{"compound": "α-cristobalite SiO₂(101) with 4.9 Q³ silanols/nm²", "system": "C atom (in C3H8AlO2; bonded to H, O and 2 C) of the adsorbed product of the step O-AlMe(OiPr)* + H2O → O-Al(OH)(OiPr)* + CH4 (earlier: AlMe2(OiPr) monomer binds at O-H and loses Me as CH4), coverage = 0.61/nm2", "method": "r2SCAN+rVV10", "remark": "the product may have lower forms", "bond length C-H [Å]": 1.10, "bond length C-O [Å]": 1.44, "bond length C-C [Å]": 1.52, "height above the adsorbate-free surface's top heavy atom [Å]": 2.2}
{"compound": "pristine p(2×2)-reconstructed Si(100) with buckled dimers", "system": "C atom (bonded to H and 2 C, and to Si of the surface) of intact adsorbed Pt(MeCp)Me3, coverage = 0.85/nm2", "method": "r2SCAN+rVV10", "remark": "partly dissociated, with a bond stretched by over 18%; at best metastable, as a reacted form is lower", "bond length C-H [Å]": 1.11, "shortest bond length C-C [Å]": 1.47, "longest bond length C-C [Å]": 1.50, "bond length C-Si (to the surface) [Å]": 1.94, "height above the adsorbate-free surface's top heavy atom [Å]": 1.5}
{"compound": "F-terminated amorphous Al₂O₃ (7.2 F nm⁻²)", "system": "C atom (bonded to H, 2 C and Co; one of 5 alike) of intact adsorbed CoCp(CO)2, coverage = 0.90/nm2", "method": "r2SCAN+rVV10", "remark": "one small patch, and a learned potential made the glass; the surface is metastable, as it has a lower form; a bond of the surface opens", "bond length C-H [Å]": 1.08, "bond length C-C [Å]": 1.42, "bond length C-Co [Å]": 2.08, "height above the adsorbate-free surface's top heavy atom [Å]": 3.0}
{"compound": "clean Ru(0001)", "system": "C atom (in C12H13Ru; bonded to H, 2 C and Ru; C-C 1.42 to 1.46 Å, C-Ru 2.39 Å; one of 6 alike) of reacted (benzene)(1,3-cyclohexadiene)ruthenium (split into C12H13Ru (on Ru) and H (on Ru)), coverage = 0.99/nm2", "method": "r2SCAN+rVV10", "remark": "other products may be lower", "bond length C-H [Å]": 1.09, "height above the adsorbate-free surface's top heavy atom [Å]": 2.8}
{"compound": "clean Mo(110)", "system": "C atom (bonded to H, O and C, and to Mo of the surface) of intact adsorbed benzaldehyde, coverage = 0.89/nm2", "method": "r2SCAN+rVV10", "bond length C-H [Å]": 1.11, "bond length C-O [Å]": 1.36, "bond length C-C [Å]": 1.45, "bond length C-Mo (to the surface) [Å]": 2.35, "height above the adsorbate-free surface's top heavy atom [Å]": 2.0}